{"compound": "AgGa5Se8", "space_group": "P-42m", "method": "hybrid DFT (HSE06)", "calculated min. direct gap [eV]": 1.69, "calculated E_g (with SOC) [eV]": 1.48}
{"compound": "RbRhF4", "space_group": "I4/mcm, No. 140", "method": "hybrid DFT (HSE06)", "calculated min. direct gap [eV]": 2.76, "calculated E_g (with SOC) [eV]": 2.69}
{"compound": "NaBaScCl6", "space_group": "P-31c, No. 163", "method": "hybrid DFT (HSE06)", "calculated min. direct gap [eV]": 5.75, "calculated E_g (with SOC) [eV]": 5.72}
{"compound": "KCuMnCl5", "space_group": "C2/c", "method": "hybrid DFT (HSE06)", "calculated min. direct gap [eV]": 1.22}
{"compound": "K3NaV2O7", "space_group": "C2/m, No. 12", "method": "hybrid DFT (HSE06)", "calculated min. direct gap [eV]": 5.15, "calculated E_g (with SOC) [eV]": 5.05}
{"compound": "Tl2ScInI6", "space_group": "R3, No. 146", "method": "r2SCAN+rVV10", "calculated min. direct gap [eV]": 1.96, "calculated E_g (with SOC) [eV]": 1.84}
{"compound": "Rb2Ni2PtSe4", "space_group": "Fmmm, No. 69", "method": "hybrid DFT (HSE06)", "calculated min. direct gap [eV]": 1.98, "calculated E_g (with SOC) [eV]": 1.72, "calculated E_g^dir (with SOC) [eV]": 1.91}
{"compound": "Ca2FeAl2HSi4BO16", "space_group": "P-1", "method": "hybrid DFT (HSE06)", "calculated min. direct gap [eV]": 4.02}
{"compound": "Mn2SeBr2", "space_group": "R-3m, No. 166", "method": "hybrid DFT (HSE06)", "calculated min. direct gap [eV]": 3.87}
{"compound": "FeSn2F11", "space_group": "Ibam, No. 72", "method": "hybrid DFT (HSE06)", "calculated min. direct gap [eV]": 4.67, "calculated E_g (with SOC) [eV]": 4.65}
{"compound": "Ca2AlMoO6", "space_group": "P2_1/c, No. 14", "method": "hybrid DFT (HSE06)", "calculated min. direct gap [eV]": 1.64}
{"compound": "Cs3HoTm2Se6", "space_group": "C2/m, No. 12", "method": "r2SCAN+rVV10", "remark": "4f levels left out", "calculated min. direct gap [eV]": 2.56}
{"compound": "Rb3La2UTe6", "space_group": "C2/m, No. 12", "method": "hybrid DFT (HSE06)", "calculated min. direct gap [eV]": 1.46}
{"compound": "C10H8Cl2I2N2Pt", "space_group": "C2/c, No. 15", "method": "hybrid DFT (HSE06)", "calculated min. direct gap [eV]": 3.72, "calculated E_g (with SOC) [eV]": 3.44, "calculated E_g^dir (with SOC) [eV]": 3.44}
{"compound": "NH4SCN", "space_group": "P2_1/c, No. 14", "method": "hybrid DFT (HSE06)", "calculated min. direct gap [eV]": 5.54, "calculated E_g (with SOC) [eV]": 5.46}
{"compound": "CsK2Mo3F12", "space_group": "R-3m, No. 166", "method": "r2SCAN+U", "calculated min. direct gap [eV]": 3.69}